P in Si(001) in the presence of H (Δμ = −0.38 eV) by DFT-r2SCAN → surface energy 0.711 J/m², clearing potential -1.06 eV, distance to a phase boundary 0.22 eV